{"formula": "pyridine/Pt(111), clean surface", "case": "not dissociated, surface concentration 0.94E14 cm-2", "xc": "rev-vdW-DF2", "shortest C_ads–Pt_surf bond distance [angstrom]": 2.17}